{"formula": "Al3NiCoIrZr3", "sg": "P-6", "case": "(0001) biaxial strain, ε = +3.6%", "xc": "r2SCAN meta-GGA", "remark": "doubtful", "energy relative to the unstrained structure [meV per atom]": 15.69}
{"formula": "Mo2VHfN4", "sg": "P3m1", "case": "(0001)-plane biaxial strain: +1%, cell clamped out of plane", "xc": "r2SCAN meta-GGA", "energy relative to the unstrained structure [meV per atom]": 4.046, "mean biaxial stress (tension positive) [GPa]": 6.505}
{"formula": "Bi2O3", "sg": "P31c", "case": "(0001) biaxial strain, ε = -1.2%", "xc": "r2SCAN meta-GGA", "energy relative to the unstrained structure [meV per atom]": 2.293, "mean biaxial stress (tension positive) [GPa]": -1.582}
{"formula": "Sn6Ru5Co", "sg": "C2/m", "case": "(001) biaxial strain, ε = -2.4%", "xc": "CHGNet 0.3.0 (machine-learned potential)", "energy relative to the unstrained structure [meV per atom]": 6.856, "mean biaxial stress (tension positive) [GPa]": -2.351}